First-principles data

With DFT-PBEsol, we obtain for the Zr₂Ti₃C₅(001) surface (space group No. 71) (7.9 Å thick layer) a density of states within about 0.2 eV of the Fermi level of 0.353 states/eV per atom.

Calculations on the Sc₃CoIn₃Ge₂(101̄0) surface (space group No. 189) (6.1 Å thick layer) with DFT (LDA) yield a density of states within about 0.2 eV of the Fermi level of 0.728 states/eV per atom.

Calculations on the Zr₂TaFe(110) surface (space group No. 99) (10.9 Å thick layer) with DFT-HSE06 yield a density of states within about 0.2 eV of the Fermi level of 0.528 states/eV per atom, a spin polarisation near the Fermi level of 0.11 % and a largest spin moment on one atom of 2.684 μB.

Calculations on the (100) surface of MgRu2Sn2 (space group P4/mbm) (7.4 Å film) with DFT-r2SCAN yield a density of states within about 0.2 eV of the Fermi level of 0.988 states/eV per atom.

Calculations on a free-standing 2D crystal of HfTaS₂Se₂ (space group No. 12) (2-layer-thick film) with HSE06+D3(BJ) yield a density of states within about 0.2 eV of the Fermi level of 0.332 states/eV per atom.

With MS0, we obtain for the Rh₄Ni(001) surface (space group No. 71) (13.2 Å thick layer) a density of states within about 0.2 eV of the Fermi level of 1.551 states/eV per atom.

Calculations on the VWPd₄(110) surface (space group No. 123) (3.9 Å thick layer) with DFT-PBEsol (remark: doubtful) yield a density of states within about 0.2 eV of the Fermi level of 1.007 states/eV per atom.

Calculations on the BaFeRhP₂(100) surface (space group No. 119) (7.7 Å thick layer) with DFT-HSE06 yield a density of states within about 0.2 eV of the Fermi level of 0.349 states/eV per atom, a spin polarisation near the Fermi level of 49.43 % and a largest spin moment on one atom of 2.711 μB.

With SG4, we obtain for In2AlNAs2 (space group P3m1) a density of states within about 0.2 eV of the Fermi level of 0.117 states/eV per atom.

With DFT-PBEsol, we obtain for the Au₆GeBi₂(0001) surface (space group No. 164) (12.3 Å thick layer) (remark: doubtful) a density of states within about 0.2 eV of the Fermi level of 0.342 states/eV per atom.

With DFT-r2SCAN, we obtain for the Cr₂InCl₆(101̄1) surface (space group No. 162) (12.7 Å thick layer) a density of states within about 0.2 eV of the Fermi level of 0.200 states/eV per atom, a spin polarisation near the Fermi level of 100 % and a largest spin moment on one atom of 3.522 μB.

Calculations on the BaScIrO₆(112̄0) surface (space group No. 149) (8.0 Å thick layer) with r2SCAN+rVV10 yield a density of states within about 0.2 eV of the Fermi level of 0.361 states/eV per atom, a spin polarisation near the Fermi level of 74.26 % and a largest spin moment on one atom of 1.105 μB.

With DFT-PBEsol, we obtain for a (010)-cut slab of PtPd₄Bi (about 8 Å thick, orientation given in the ordered crystal's axes, with zinc in place of the outermost palladium) a density of states within about 0.2 eV of the Fermi level of 0.445 states/eV per atom.

Calculations on TaNb₆ (space group No. 139) with DFT-r2SCAN yield a density of states within about 0.2 eV of the Fermi level of 1.430 states/eV per atom.

Calculations on the (10-10) surface of GdNiAl (space group P-62m) (5.9 Å film) with DFT-PBEsol yield a density of states within about 0.2 eV of the Fermi level of 0.890 states/eV per atom, a spin polarisation near the Fermi level of -0.10 % and a largest spin moment on one atom of 6.989 μB.

With DFT-HSE06, we obtain for the CuSe₂(101̄0) surface (space group No. 194) (9.8 Å thick layer) a density of states within about 0.2 eV of the Fermi level of 0.433 states/eV per atom.

Calculations on the (010) surface of YTaN2 (space group Pnma) (6.4 Å film) with DFT-HSE06 yield a density of states within about 0.2 eV of the Fermi level of 0.355 states/eV per atom.

Calculations on the (111) surface of Sc3Ga (space group Pm-3m) (10.0 Å film) with DFT-HSE06 yield a density of states within about 0.2 eV of the Fermi level of 0.809 states/eV per atom.

With vdW-DF-cx, we obtain for the (10-11) surface of In2Sn7 (space group P-31m) (8.5 Å film) a density of states within about 0.2 eV of the Fermi level of 0.501 states/eV per atom.

With DFT-PBEsol, we obtain for the Y₆MnSn₂(101̄0) surface (space group No. 189) (14.0 Å thick layer) a density of states within about 0.2 eV of the Fermi level of 0.924 states/eV per atom and a largest spin moment on one atom of 2.512 μB.

With DFT-PBEsol, we obtain for the CaRhGa₃(100) surface (space group No. 107) (8.4 Å thick layer) a density of states within about 0.2 eV of the Fermi level of 0.558 states/eV per atom.

Calculations on the (110) surface of Ta2Ni3 (space group P4/nmm) (8.9 Å film) with DFT-HSE06 yield a density of states within about 0.2 eV of the Fermi level of 0.427 states/eV per atom.

Calculations on a (110) film of ZrPd2In (about 7 Å thick) with DFT (LDA) yield a density of states within about 0.2 eV of the Fermi level of 0.785 states/eV per atom.

With DFT-HSE06, we obtain for a (100)-cut slab of W₂Pt₄Ni₃ (~8 Å thick, indexed on the ordered crystal's axes) a density of states within about 0.2 eV of the Fermi level of 0.452 states/eV per atom.

With rMS-RPBEl, we obtain for Y₂Cu₂Ga (space group No. 15) a density of states within about 0.2 eV of the Fermi level of 0.658 states/eV per atom.

Calculations on the CaPt₂Ga₂(100) surface (space group No. 139) (4.1 Å thick layer) with DFT-r2SCAN (remark: doubtful) yield a density of states within about 0.2 eV of the Fermi level of 0.582 states/eV per atom.

Calculations on the MnPdTe₄(010) surface (space group No. 12) (8.0 Å thick layer) with DFT-HSE06 yield a density of states within about 0.2 eV of the Fermi level of 0.372 states/eV per atom, a spin polarisation near the Fermi level of 29.92 % and a largest spin moment on one atom of 4.132 μB.

Calculations on the BaAg₂Al₂(100) surface (space group No. 129) (4.6 Å thick layer) with DFT-HSE06 yield a density of states within about 0.2 eV of the Fermi level of 0.448 states/eV per atom.

With DFT-r2SCAN, we obtain for the (100) surface of Y4ZnGa3 (space group Imm2) (9.9 Å film) a density of states within about 0.2 eV of the Fermi level of 0.897 states/eV per atom.

Calculations on a (112̄0)-cut slab of Co₃Cu (film thickness ~7 Å, {110}-oriented with respect to the parent cubic axes) with DFT-PBEsol yield a density of states within about 0.2 eV of the Fermi level of 1.026 states/eV per atom, a spin polarisation near the Fermi level of -67.70 % and a largest spin moment on one atom of 1.855 μB.

Calculations on the (100) surface of ZrMoSi (space group Pnma) (10.4 Å film) with DFT-r2SCAN yield a density of states within about 0.2 eV of the Fermi level of 0.643 states/eV per atom.

Calculations on a (100)-cut slab of CaAu₂GaAl (~8 Å thick, outermost Al replaced by Mg) with MS-B86bl yield a density of states within about 0.2 eV of the Fermi level of 0.555 states/eV per atom.